First-principles data

(101)-oriented α-cristobalite SiO₂ with surface concentrations of 2.4 × 10¹⁴ OSi(CH3)3/cm² and 2.4 × 10¹⁴ OH/cm², C atom (in a molecule with no bond to the surface; bonded to 3 H and N; one of 6 alike) of intact adsorbed ZrCp(NMe2)3, 0.61 nm⁻² coverage
functional: PBEsol ΔSCF on r²SCAN+rVV10 geometries
remark: its lab check passed, but had no case like this; one of several forms of this termination
C 1s core ionization energy (relative to the vacuum level of the surface with no adsorbate, calibrated using one experimental peak): 289.93 eV